Simulation summary

Calculations on Ba2LaO6Pd (Fm-3m, cubic) with MACE-MPA-0 (machine-learned potential) (remark: without LO-TO splitting) yield a highest optical phonon frequency at Γ of 603 cm^-1.